{"compound": "gas-phase reaction TiEt(OMe)3 → Ti(OMe)3 + Et", "method": "a collision-limit estimate on ωB97M-V//PBE0-D3(BJ)", "remark": "not checked against measurements", "log10 of an upper bound on the high-pressure rate constant in s⁻¹ at 200 °C": -3.3, "log10 of an upper bound on the high-pressure rate constant in s⁻¹ at 300 °C": 0.8, "log10 of an upper bound on the high-pressure rate constant in s⁻¹ at 400 °C": 3.7}